The (100) surface of Rh2PtIn (I4/mmm) (6.0 Å film) was studied in r²SCAN, where its electron work function equals 4.88 eV.
A neutral vacancy on the Ca sublattice (V_Ca) in trigonal CaAuAl (P31m) (27-atom supercell) was studied in GGA-PBEsol, where its electronic density of states near the Fermi level (within about 0.4 eV) equals 0.521 states/eV per atom.
rhombohedral RbAgF2 (R-3m) was studied in r²SCAN, where its electron effective mass m* equals 1.00 m0.
A (10-11) film of PtAg (about 9 Å thick ({20-21} on the underlying hexagonal axes), with Au for the outermost Ag) was studied in r²SCAN, where its electronic density of states near the Fermi level (within about 0.2 eV) equals 0.775 states/eV per atom.
the orthorhombic HfAuIn (0 0 1) surface (Cmcm) (5.1 Å slab) was studied in r²SCAN, where its electronic density of states near the Fermi level (within about 0.2 eV) equals 0.746 states/eV per atom.
Within r²SCAN, the rhombohedral Mg4PdAu2 (0001) surface (R-3m) (14.6 Å slab) is found to have an avg. NN distance rNN of 2.753 Å, a geometric slab thickness excluding atomic radii of 12.79 Å and a separation of the closest pair of atoms of 2.747 Å.
A slab model of the (11-20) surface of Ba2AgSi (thickness ≈ 9 Å, indices referred to the ordered cell, Au substituted for the outermost Ag) was studied in r²SCAN (remark: doubtful: a missing or small moment may come from starting with too little spin, or none), where its electronic density of states near the Fermi level (within about 0.2 eV) equals 0.582 states/eV per atom.
Substitutional Rh on the W site (Rh_W) in tetragonal calcium wolframate (I41/a) (x_Rh = 25%) was studied in WC, where its net spin magnetic moment per cell equals 1 Bohr magnetons and its maximum site-projected spin moment equals 0.385 Bohr magnetons.
Substitutional Ga on the In site (Ga_In) in cubic La7In (Fm-3m) (1-in-4 replacement) was studied in r²SCAN, where its electronic density of states near the Fermi level (within about 0.4 eV) equals 1.361 states/eV per atom.
Within r²SCAN, triclinic ordered Zn0.5Cd0.5GeAs2 (P1) is found to have a calculated band gap of 0.31 eV.
A neutral Si interstitial in La2Co2GeSi (P4mm) (24-atom cell, from the pure elements) was studied in GGA-PBEsol, where its E_f equals 1.21 eV.
A neutral vacancy on the Zn sublattice (V_Zn) (site 3 of 3) in tetragonal Sr2Zn4GaSn3 (P-4m2) (30-atom supercell, referenced to the pure elements) was studied in PET-OMat-S (machine-learned potential), where its E_f equals 0.54 eV.